Calculated properties

Formula; Space group; System; Functional; Average volume per atom [Å³/atom]
Ru₂LaP₂; I4/mmm, #139; (110) in-plane biaxial strain of -2.4%; DFT (r2SCAN); 17.1
scandium tantalate; Pmn2₁, #31; -; DFT (PBEsol); 19.3
ordered In₀.₂₅Ga₀.₂₅Al₀.₅N; P3m1, #156; -; DFT (PBEsol); 11.9
NiIrSi₄; P4/mmm, #123; -; DFT (PBE); 14.5